Computed values

Crystal & Symmetry & Case & Method & Remark & Result \\
\hline
ordered W$_{0.6875}$Mo$_{0.3125}$ & Pm, monoclinic & neutral vacant Mo site (site 3 of 4), simulation box of 32 atoms & HSE & - & density of states within about 0.4 eV of the Fermi level 0.379 states/eV per atom \\
Mg$_{4}$YAg & Pmma, orthorhombic & - & DFT-LDA & - & density of states within about 0.4 eV of the Fermi level 0.518 states/eV per atom \\
La$_{2}$InGe & Amm2, orthorhombic & - & HSE & - & density of states within about 0.4 eV of the Fermi level 0.681 states/eV per atom \\
SrRuP & P4/nmm, tetragonal & neutral vacant Sr site, simulation box of 24 atoms & r2SCAN+rVV10 & - & density of states within about 0.4 eV of the Fermi level 0.516 states/eV per atom \\
Y$_{4}$AsSe$_{3}$ & Cmmm, orthorhombic & S incorporated on the Se sublattice (site 1 of 2), sublattice concentration 1/12 & HSE & - & density of states within about 0.4 eV of the Fermi level 0.356 states/eV per atom \\
ordered TaW$_{0.5}$Mo$_{2.5}$N$_{4}$ & P3m1, trigonal & - & GGA-PBEsol & - & density of states within about 0.4 eV of the Fermi level 0.358 states/eV per atom; shear modulus (Hill average) 234.0 GPa; Young's modulus (Hill average) 581.9 GPa; elastic constant C11 651.0 GPa; elastic constant C12 218.6 GPa; elastic constant C13 218.0 GPa \\
V$_{4}$C$_{2}$PS & P$\bar{6}$m2, hexagonal & neutral S antisite on the C site, simulation box of 32 atoms & r²SCAN & - & density of states within about 0.4 eV of the Fermi level 0.620 states/eV per atom \\
TaAu$_{4}$ & C2/m, monoclinic & - & AM05 & - & density of states within about 0.4 eV of the Fermi level 0.654 states/eV per atom \\
YWO4 & C2/c & - & r²SCAN & - & density of states within about 0.4 eV of the Fermi level 0.439 states/eV per atom \\
LaPd$_{4}$Zn$_{8}$ & C2/m, monoclinic & Ga incorporated on the Zn sublattice (14-fold site), sublattice concentration 1/16 & HSE12s & - & density of states within about 0.4 eV of the Fermi level 0.391 states/eV per atom \\
La$_{3}$Cu$_{2}$BiO$_{8}$ & P4mm, tetragonal & - & DFT-LDA & doubtful & density of states within about 0.4 eV of the Fermi level 0.295 states/eV per atom \\
PtPdAgGa & P4mm & - & WC & - & density of states within about 0.4 eV of the Fermi level 0.269 states/eV per atom \\
HfTi4C5 & C2/m & neutral C vacancy (next to 2 Hf and 4 Ti), 30-atom cell & rev-vdW-DF2 & - & density of states within about 0.4 eV of the Fermi level 0.203 states/eV per atom \\
V$_{2}$MoFe & Fm$\bar{3}$m, cubic & Ru incorporated on the Fe sublattice, sublattice concentration 1/8 & DFT-LDA & - & density of states within about 0.4 eV of the Fermi level 0.843 states/eV per atom \\
CSi$_{7}$ & P$\bar{4}$m2, tetragonal & neutral vacant C site, simulation box of 32 atoms & GGA-PBEsol & - & density of states within about 0.4 eV of the Fermi level 0.116 states/eV per atom \\
ZrVCu$_{2}$Ge$_{4}$ & P4mm, tetragonal & In incorporated on the Ge sublattice (next to 4 Cu and 4 V), sublattice concentration 1/16 & vdW-DF3-opt1 & - & density of states within about 0.4 eV of the Fermi level 0.380 states/eV per atom \\